DFT results

r2SCAN+rVV10 run on mono-H-terminated Ge(111), one H per top-layer Ge, etch step (*Ge)3GeBr + Br(g) → (*Ge)2GeBr2 + *Ge• (Br• breaking the Ge-Ge back bond), 1.25 nm² slab cell (remark: its electronic state is in doubt) finished: d(Ge–Br) of the new bond in the product = 2.41 Å